- Ta₈Cr in I4/mmm, neutral Ta vacancy (V(Ta)) (14-fold site), Ta-rich environment, 27 atoms per supercell: HSE (remark: doubtful: it includes the strain energy of another functional's geometry) formation energy 3.9 eV
- Mg₂Cd₂S₃Se in Cmmm, neutral S vacancy (V(S)) (next to 4 Cd and 2 Mg), 32 atoms per supercell, pure elements as reference: GGA-PBEsol formation energy 2.4 eV
- Sc₂Ni₃Sn₂ in R3m, neutral Ni vacancy (V(Ni)) (8-fold site), 28 atoms per supercell, pure elements as reference: LDA (remark: doubtful: it includes the strain energy of another functional's geometry) formation energy 1.2 eV
- Sc3Ru4Si in P4/mmm, neutral Ru-on-Si antisite, 32-atom cell, from the pure elements: r²SCAN formation energy 2.3 eV
- Sb₂SSeTe, neutral S vacancy (V(S)) (site 1 of 2) in a sheet, 20 atoms per supercell, pure elements as reference: r²SCAN (remark: doubtful: it includes the strain energy of another functional's geometry) formation energy 1.7 eV
- YRhBi2 in P4/nmm, neutral Y vacancy, 32-atom cell, from the pure elements: BEEF-vdW (remark: doubtful: it includes the strain energy of another functional's geometry) formation energy 2.5 eV
- Mg₂GeO₄ in R-3, neutral Mg vacancy (V(Mg)) (site 2 of 2), 42 atoms per supercell, pure elements as reference: GGA-PBEsol formation energy 8.2 eV
- Y₂Zn₃Ge in Fmmm, neutral Y vacancy (V(Y)) (next to 4 Ge and 8 Zn), 36 atoms per supercell, pure elements as reference: LDA (remark: doubtful: it includes the strain energy of another functional's geometry) formation energy 4.0 eV